Computed values

r²SCAN run on KTlTe2 [P-6m2] finished: electronic permittivity = 6.30